{"formula": "non-crystalline Si0.46Al0.31Mg0.23O1.61", "xc": "r²SCAN+rVV10", "remark": "a learned potential made the glass", "harmonic heat capacity at 100 K [kJ/(kg K)]": 0.264, "harmonic heat capacity at 150 K [kJ/(kg K)]": 0.432, "harmonic heat capacity at 200 K [kJ/(kg K)]": 0.574, "harmonic heat capacity at 250 K [kJ/(kg K)]": 0.689, "harmonic heat capacity at room temperature [kJ/(kg K)]": 0.783, "harmonic heat capacity at 400 K [kJ/(kg K)]": 0.919}
{"formula": "non-crystalline silicon zirconium oxynitride (Zr/(Si+Zr) = 0.12, N/(N+O) = 0.72)", "xc": "r²SCAN+rVV10", "remark": "a learned potential made the glass", "harmonic heat capacity at 100 K [kJ/(kg K)]": 0.173, "harmonic heat capacity at 150 K [kJ/(kg K)]": 0.308, "harmonic heat capacity at 200 K [kJ/(kg K)]": 0.431, "harmonic heat capacity at 250 K [kJ/(kg K)]": 0.537, "harmonic heat capacity at room temperature [kJ/(kg K)]": 0.626, "harmonic heat capacity at 400 K [kJ/(kg K)]": 0.760}
{"formula": "non-crystalline silicon boron oxynitride (B/(Si+B) = 0.37, N/(N+O) = 0.52)", "xc": "r²SCAN+rVV10", "remark": "a learned potential made the glass", "harmonic heat capacity at 100 K [kJ/(kg K)]": 0.211, "harmonic heat capacity at 150 K [kJ/(kg K)]": 0.366, "harmonic heat capacity at 200 K [kJ/(kg K)]": 0.510, "harmonic heat capacity at 250 K [kJ/(kg K)]": 0.637, "harmonic heat capacity at room temperature [kJ/(kg K)]": 0.748, "harmonic heat capacity at 400 K [kJ/(kg K)]": 0.921}
{"formula": "amorphous Si86Mg14 oxide", "xc": "r²SCAN+rVV10", "remark": "a learned potential made the glass", "harmonic heat capacity at 100 K [kJ/(kg K)]": 0.270, "harmonic heat capacity at 150 K [kJ/(kg K)]": 0.424, "harmonic heat capacity at 200 K [kJ/(kg K)]": 0.554, "harmonic heat capacity at 250 K [kJ/(kg K)]": 0.662, "harmonic heat capacity at room temperature [kJ/(kg K)]": 0.753, "harmonic heat capacity at 400 K [kJ/(kg K)]": 0.890}
{"formula": "amorphous C42N28Si25H5 at 2.903 g/cm³", "xc": "r²SCAN+rVV10", "remark": "a learned potential made the glass; the alloy has partly unmixed", "harmonic heat capacity at 100 K [kJ/(kg K)]": 0.142, "harmonic heat capacity at 150 K [kJ/(kg K)]": 0.293, "harmonic heat capacity at 200 K [kJ/(kg K)]": 0.446, "harmonic heat capacity at 250 K [kJ/(kg K)]": 0.589, "harmonic heat capacity at room temperature [kJ/(kg K)]": 0.716, "harmonic heat capacity at 400 K [kJ/(kg K)]": 0.922}
{"formula": "amorphous Ge13Te87", "xc": "r²SCAN+rVV10", "remark": "a learned potential made the glass", "harmonic heat capacity at 500 K [kJ/(kg K)]": 0.205, "harmonic heat capacity at 600 K [kJ/(kg K)]": 0.206}
{"formula": "non-crystalline Ta0.64Al0.19Hf0.17O2.23", "xc": "r²SCAN+rVV10", "remark": "a learned potential made the glass", "harmonic heat capacity at 500 K [kJ/(kg K)]": 0.376, "harmonic heat capacity at 600 K [kJ/(kg K)]": 0.390}
{"formula": "non-crystalline silicon calcium oxynitride (Ca/(Si+Ca) = 0.32, N/(N+O) = 0.23)", "xc": "r²SCAN+rVV10", "remark": "a learned potential made the glass", "harmonic heat capacity at 500 K [kJ/(kg K)]": 0.919, "harmonic heat capacity at 600 K [kJ/(kg K)]": 0.971}
{"formula": "amorphous Sn31In30Ga22W17 oxide", "xc": "r²SCAN+rVV10", "remark": "a learned potential made the glass", "harmonic heat capacity at 100 K [kJ/(kg K)]": 0.162, "harmonic heat capacity at 150 K [kJ/(kg K)]": 0.236, "harmonic heat capacity at 200 K [kJ/(kg K)]": 0.293, "harmonic heat capacity at 250 K [kJ/(kg K)]": 0.336, "harmonic heat capacity at room temperature [kJ/(kg K)]": 0.368, "harmonic heat capacity at 400 K [kJ/(kg K)]": 0.409}
{"formula": "amorphous Ge73Si11Zn10Ti6 oxide", "xc": "r²SCAN+rVV10", "remark": "a learned potential made the glass", "harmonic heat capacity at 100 K [kJ/(kg K)]": 0.230, "harmonic heat capacity at 150 K [kJ/(kg K)]": 0.331, "harmonic heat capacity at 200 K [kJ/(kg K)]": 0.411, "harmonic heat capacity at 250 K [kJ/(kg K)]": 0.474, "harmonic heat capacity at room temperature [kJ/(kg K)]": 0.525, "harmonic heat capacity at 400 K [kJ/(kg K)]": 0.597}
{"formula": "non-crystalline aluminum boron silicon oxynitride (B/(Al+B+Si) = 0.32, Si/(Al+B+Si) = 0.29, N/(N+O) = 0.49)", "xc": "r²SCAN+rVV10", "remark": "a learned potential made the glass", "harmonic heat capacity at 100 K [kJ/(kg K)]": 0.211, "harmonic heat capacity at 150 K [kJ/(kg K)]": 0.377, "harmonic heat capacity at 200 K [kJ/(kg K)]": 0.529, "harmonic heat capacity at 250 K [kJ/(kg K)]": 0.662, "harmonic heat capacity at room temperature [kJ/(kg K)]": 0.773, "harmonic heat capacity at 400 K [kJ/(kg K)]": 0.942}
{"formula": "a-Zr0.54W0.28Al0.18", "xc": "r2SCAN meta-GGA", "remark": "a learned potential made the glass", "harmonic heat capacity at 100 K [kJ/(kg K)]": 0.156, "harmonic heat capacity at 150 K [kJ/(kg K)]": 0.192, "harmonic heat capacity at 200 K [kJ/(kg K)]": 0.208, "harmonic heat capacity at 250 K [kJ/(kg K)]": 0.218, "harmonic heat capacity at room temperature [kJ/(kg K)]": 0.223, "harmonic heat capacity at 400 K [kJ/(kg K)]": 0.228}
{"formula": "a-Co0.66Fe0.22B0.12", "xc": "r2SCAN meta-GGA", "remark": "a learned potential made the glass", "harmonic heat capacity at 100 K [kJ/(kg K)]": 0.234, "harmonic heat capacity at 150 K [kJ/(kg K)]": 0.323, "harmonic heat capacity at 200 K [kJ/(kg K)]": 0.373, "harmonic heat capacity at 250 K [kJ/(kg K)]": 0.402, "harmonic heat capacity at room temperature [kJ/(kg K)]": 0.421, "harmonic heat capacity at 400 K [kJ/(kg K)]": 0.443}
{"formula": "amorphous Sn68Zn32 oxide", "xc": "r²SCAN+rVV10", "remark": "a learned potential made the glass", "harmonic heat capacity at 100 K [kJ/(kg K)]": 0.172, "harmonic heat capacity at 150 K [kJ/(kg K)]": 0.254, "harmonic heat capacity at 200 K [kJ/(kg K)]": 0.317, "harmonic heat capacity at 250 K [kJ/(kg K)]": 0.364, "harmonic heat capacity at room temperature [kJ/(kg K)]": 0.398, "harmonic heat capacity at 400 K [kJ/(kg K)]": 0.442}
{"formula": "non-crystalline In0.46Zn0.35Sn0.19Ox", "xc": "r²SCAN+rVV10", "remark": "a learned potential made the glass", "harmonic heat capacity at 100 K [kJ/(kg K)]": 0.181, "harmonic heat capacity at 150 K [kJ/(kg K)]": 0.260, "harmonic heat capacity at 200 K [kJ/(kg K)]": 0.321, "harmonic heat capacity at 250 K [kJ/(kg K)]": 0.364, "harmonic heat capacity at room temperature [kJ/(kg K)]": 0.395, "harmonic heat capacity at 400 K [kJ/(kg K)]": 0.434}
{"formula": "amorphous Si oxynitride with 67% N", "xc": "r²SCAN+rVV10", "remark": "a learned potential made the glass", "harmonic heat capacity at 500 K [kJ/(kg K)]": 0.958, "harmonic heat capacity at 600 K [kJ/(kg K)]": 1.03}
{"formula": "amorphous Ag21Te79", "xc": "r²SCAN+rVV10", "remark": "a learned potential made the glass", "harmonic heat capacity at 500 K [kJ/(kg K)]": 0.201, "harmonic heat capacity at 600 K [kJ/(kg K)]": 0.201}
{"formula": "non-crystalline Ge0.36As0.18Te0.46", "xc": "r²SCAN+rVV10", "remark": "a learned potential made the glass", "harmonic heat capacity at 500 K [kJ/(kg K)]": 0.250, "harmonic heat capacity at 600 K [kJ/(kg K)]": 0.251}
{"formula": "amorphous C80H20 at 2.310 g/cm³", "xc": "r²SCAN+rVV10", "remark": "a learned potential made the glass", "harmonic heat capacity at 100 K [kJ/(kg K)]": 0.122, "harmonic heat capacity at 150 K [kJ/(kg K)]": 0.268, "harmonic heat capacity at 200 K [kJ/(kg K)]": 0.438, "harmonic heat capacity at 250 K [kJ/(kg K)]": 0.618, "harmonic heat capacity at room temperature [kJ/(kg K)]": 0.796, "harmonic heat capacity at 400 K [kJ/(kg K)]": 1.12}
{"formula": "non-crystalline Zr0.36Al0.26La0.26Ti0.12O1.74", "xc": "r²SCAN+rVV10", "remark": "a learned potential made the glass", "harmonic heat capacity at 100 K [kJ/(kg K)]": 0.187, "harmonic heat capacity at 150 K [kJ/(kg K)]": 0.286, "harmonic heat capacity at 200 K [kJ/(kg K)]": 0.365, "harmonic heat capacity at 250 K [kJ/(kg K)]": 0.423, "harmonic heat capacity at room temperature [kJ/(kg K)]": 0.466, "harmonic heat capacity at 400 K [kJ/(kg K)]": 0.522}
{"formula": "non-crystalline Ta0.67Bi0.17Si0.16O2.25", "xc": "r²SCAN+rVV10", "remark": "a learned potential made the glass", "harmonic heat capacity at 500 K [kJ/(kg K)]": 0.358, "harmonic heat capacity at 600 K [kJ/(kg K)]": 0.372}
{"formula": "non-crystalline Zr0.7Al0.3O1.85", "xc": "r²SCAN+rVV10", "remark": "a learned potential made the glass", "harmonic heat capacity at 100 K [kJ/(kg K)]": 0.178, "harmonic heat capacity at 150 K [kJ/(kg K)]": 0.293, "harmonic heat capacity at 200 K [kJ/(kg K)]": 0.386, "harmonic heat capacity at 250 K [kJ/(kg K)]": 0.456, "harmonic heat capacity at room temperature [kJ/(kg K)]": 0.509, "harmonic heat capacity at 400 K [kJ/(kg K)]": 0.576}
{"formula": "a-Zr-Mo (25 at.% Mo, balance Zr)", "xc": "r2SCAN meta-GGA", "remark": "a learned potential made the glass", "harmonic heat capacity at 500 K [kJ/(kg K)]": 0.266, "harmonic heat capacity at 600 K [kJ/(kg K)]": 0.267}
{"formula": "non-crystalline Sn0.51Ga0.3Hf0.19O1.85", "xc": "r²SCAN+rVV10", "remark": "a learned potential made the glass", "harmonic heat capacity at 100 K [kJ/(kg K)]": 0.151, "harmonic heat capacity at 150 K [kJ/(kg K)]": 0.227, "harmonic heat capacity at 200 K [kJ/(kg K)]": 0.288, "harmonic heat capacity at 250 K [kJ/(kg K)]": 0.334, "harmonic heat capacity at room temperature [kJ/(kg K)]": 0.368, "harmonic heat capacity at 400 K [kJ/(kg K)]": 0.411}